Calculated properties

According to r2SCAN+rVV10, Ga₂GeTe (Pmc2₁, orthorhombic) has a mean atomic volume of 26.2 Å3/atom.

At the r2SCAN+rVV10 level, SnWO4 (I41/a) shows a ρ_calc of 7.19 g/cm3, an energy above the lowest-energy combination of other phases of 88 meV atom⁻¹ and a cohesive energy of 5.86 eV/atom.

At the DFT-HSE06 level, CsKLiGaF₆ (P4/nmm, tetragonal) shows a theoretical lowest direct bandgap of 8.57 eV.

According to DFT-r2SCAN, Ni₄Be₃ (P4/mmm, tetragonal) has a mean atomic volume of 9.4 Å3/atom.

According to r2SCAN+rVV10, demicheleite-(I) (bismuth sulfide iodide) has a ρ_calc of 6.59 g/cm3, an energy above the lowest-energy combination of other phases of -21 meV atom⁻¹ and a cohesive energy of 2.86 eV/atom. Measurements on it find a density of 6.87 g/cm³ (298 K, X-ray).

According to DFT-r2SCAN, CaBe2Zn2P3 (R-3m) has a ρ_calc of 3.49 g/cm3, a cohesive energy of 3.30 eV/atom and a total DOS at the Fermi energy of 0.343 per eV per atom.

At the DFT-HSE06 level, Li₂PbSiO₄ (Pmn2₁, orthorhombic) shows a theoretical E_gap of 4.60 eV.

At the DFT-r2SCAN level, Li6NiZn2Si3 (Imm2) shows a width of the hyperbolic energy window of 0.00 eV, a CIELAB chroma of 7, a lightness L* of 72, a redness (a*) of -6, a CIELAB b* of -4 and a lowest plasma energy E_p over electric-field directions of 3.68 eV.

At the r2SCAN+rVV10 level, K₆BaP₈O₂₀ (P1̄, triclinic) shows a magnetic moment per atom of 0.00 Bohr magnetons per atom.

According to HSE06+D3, Ba₂OSe (P4/nmm, tetragonal) has a magnetic moment per atom of 0.00 Bohr magnetons per atom.

At the r2SCAN with independent particles and r2SCAN's gap level, RbAg₂HS₂ (I4mm, tetragonal) shows an electronic contribution to the relative permittivity at the independent-particle level of 5.61 and a polarization anisotropy of the absorption onset of 0.04 eV.

At the DFT-r2SCAN level, CsSbB2O6 (Pna21) shows a mean atomic volume of 13.6 Å3/atom.

At the r2SCAN, for the best-conducting or the mean polarisation level, ThSbTe (P4/nmm, tetragonal) shows an energy of the lowest-lying plasmon mode for the most conducting or the mean polarization of 16.09 eV.

At the r2SCAN+rVV10 level, Hg₂GeSe₄ (I4̄, tetragonal) shows an E_form of -0.29 eV/atom.

According to DFT-PBE, Mg2Zn3Se5 (R3m) has an E_form of -0.92 eV/atom.

According to DFT-r2SCAN, scandium dichloride (Pm, monoclinic) (spin-unpolarized) has a ρ_calc of 2.76 g/cm3 and a total DOS at the Fermi energy of 0.912 per eV per atom.

According to DFT-r2SCAN, Na₂Sn₂O₅ (Cmcm, orthorhombic) has a shear modulus G of 43 GPa and a Young modulus of 113 GPa.

According to r2SCAN+rVV10, cesium metaarsenite (Ima2, orthorhombic) has a mean atomic volume of 23.8 Å3/atom.

At the r2SCAN+rVV10 with independent particles and HSE06's gap, at long wavelengths level, NaCaBiSe3 (Cm) (gap: HSE06, wavelength: 1550, thickness: 500) shows an independent-particle refractive index in the long-wavelength limit of 2.98 and a zero-frequency birefringence at the independent-particle level of 0.413.

At the r2SCAN+rVV10 level, CuZnSn₃P₅ (P2₁, monoclinic) shows a m_h* along the heaviest direction of 0.87 mₑ, a splitting between the top two valence bands at the VBM of 0.08 eV, a minimum energy separation to the next conduction band for states near the CBM of 0.00 eV, a minimum splitting between the top two valence bands near the VBM of 0.01 eV, an energy separation between the CBM and the opposite-spin conduction band edge of 0.00 eV and a magnitude of the exchange splitting of the valence band edge of 0.00 eV.

According to DFT-r2SCAN, ZrGaAlSi (I4/mmm, tetragonal) has a magnetic moment per atom of 0.00 Bohr magnetons per atom.

At the r2SCAN+rVV10 level, KMg₄As₃ (R3̄m, rhombohedral) shows a mean atomic volume of 24.8 Å3/atom.

At the r2SCAN+rVV10 level, KNa₇Be₄I₁₆ (Pm, monoclinic) shows a ρ_calc of 3.99 g/cm3, an energy above the lowest-energy combination of other phases of 38 meV atom⁻¹ and a cohesive energy of 2.80 eV/atom.

At the r2SCAN with spin-orbit coupling level, BaCaBi (I4/mmm, tetragonal) shows a band gap calculated with r2SCAN including spin-orbit coupling of 0.00 eV and a r2SCAN topological gap of 0.00 eV.